crystal; system; functional; remark; mean Bader net charge q of the N atoms in the interfacial layer [e]; minimum N-Al distance [angstrom]; minimum N-Ru distance [angstrom]
the CsCl-type RuAl(110) / 12.7 N atoms per nm² / CsCl-type RuAl(110) junction; listed from the bottom up, close-packed rows parallel; DFT-r2SCAN; "an idealized interface; a lower structure may exist"; -1.77; 1.82; 1.92